First-principles data

α-AlF3(01-12) at its sixfold site, reaction Al(CH3CN)2* + 3 F* → Al vacancy + AlF3(CH3CN)2(g) at a top Al atom (originally bonded to 6 F), 1.92 nm² cell
functional: rev-vdW-DF2//r2SCAN+rVV10
remark: not checked against measurements; a state may be metastable
desorption energy of the etch product: 4.43 eV